Calculated properties

trigonal TiMoSeTe3 in P3m1, antimony substitutional on molybdenum (Sb_Mo), 1 out of 4
functional: LDA
remark: doubtful: it includes the strain energy of another functional's geometry
ΔE_sub: 2.63 eV

monoclinic Hf2Ta2NbC5 in C2/m, sulfur substitutional on carbon (S_C) (next to 1 Hf, 2 Nb and 3 Ta), 1 out of 15
functional: PET-OMat-S (machine-learned potential)
ΔE_sub: 0.58 eV

TiP-type ZrAs in P6_3/mmc, lead substitutional on arsenic (Pb_As) (site 2 of 2), 1 out of 16
functional: PET-OMAD-S (machine-learned potential)
ΔE_sub: 2.03 eV

monoclinic Sc3B5As8 in Pm, carbon substitutional on arsenic (C_As) (site 8 of 8), 1 out of 16
functional: PBE+rVV10L
remark: doubtful: it includes the strain energy of another functional's geometry
ΔE_sub: 1.87 eV

orthorhombic InAl4As4Sb in Imm2, gallium substitutional on aluminum (Ga_Al) (site 2 of 4), 1 out of 12
functional: LDA
ΔE_sub: 0.18 eV

hexagonal WMoS2Se2 in P-6m2, arsenic substitutional on selenium (As_Se), 1 out of 8
functional: r²SCAN+D3(BJ)
ΔE_sub: 1.70 eV

orthorhombic LiHS in Ama2, lead substitutional on lithium (Pb_Li), 1 out of 16
functional: LDA
remark: doubtful: it includes the strain energy of another functional's geometry
ΔE_sub: 3.64 eV

Hf7TiC4N4 in Pmm2, Zr substituting for Hf (site 5 of 5), 1 in 14
functional: PBE
ΔE_sub: 0.15 eV

tetragonal TaRuCo2 in P4/mmm, palladium substitutional on ruthenium (Pd_Ru), 1 out of 8
functional: MACE-MPA-0 (machine-learned potential)
ΔE_sub: -0.20 eV

trigonal TaNbC2 in P3m1, vanadium substitutional on tantalum, 1 out of 9
functional: r2SCAN
remark: doubtful: it includes the strain energy of another functional's geometry
ΔE_sub: 0.45 eV

orthorhombic ZnSe2O5 in Pbcn, nitrogen substitutional on oxygen (N_O) (site 1 of 3), 1 out of 20
functional: revPBE+D3(BJ)
remark: doubtful: it includes the strain energy of another functional's geometry
ΔE_sub: 3.56 eV

cubic Th4AsP3 in Im-3m, germanium substitutional on arsenic (Ge_As), 1 out of 4
functional: PET-MAD-S 1.6 (machine-learned potential)
ΔE_sub: 1.10 eV

trigonal SnSi5C4Ge2 in P3m1, boron substitutional on carbon (B_C) (site 4 of 4), 1 out of 12
functional: PBE
ΔE_sub: -0.60 eV

tetragonal La2Sb in I4/mmm, arsenic substitutional on antimony (As_Sb), 1 out of 10
functional: r2SCAN
ΔE_sub: -0.17 eV

hexagonal AcN in P6_3mc, germanium substitutional on nitrogen (Ge_N), 1 out of 24
functional: PBEsol
ΔE_sub: 2.64 eV

L12 YPt3 in Pm-3m, nickel substitutional on platinum (Ni_Pt), 1 out of 24
functional: PBE
remark: doubtful: it includes the strain energy of another functional's geometry
ΔE_sub: 0.87 eV